At the hybrid DFT (HSE06) level, Asᵢ in ferroelectric TaLiO₃ (remark: the guest may have taken a host atom's site) shows a distance from the As atom to its nearest neighbour, O (charge +5) of 1.81 Å.
At the hybrid DFT (HSE06) level, As_O in ordered Hf₀.₅Zr₀.₅O₂ [P1̄, No. 2] (ordered alloy, Wyckoff 2i, site environment 1 Hf + 2 Zr + 1 O, d_avg = 2.20 Å) shows a distance from the As atom to its nearest neighbour, O (charge +7) of 1.75 Å, a displacement of the As atom from the lattice site (charge +7) of 2.58 Å and a displacement of the As atom from the lattice site (charge +3) of 1.87 Å.